Calculated properties

- Hf$_{4}$CoBi$_{2}$ (space group C2/c, no. 15): HSE03 density of states N(E) averaged over approximately E$_{F}$ ± 0.4 eV 0.573 states/eV per atom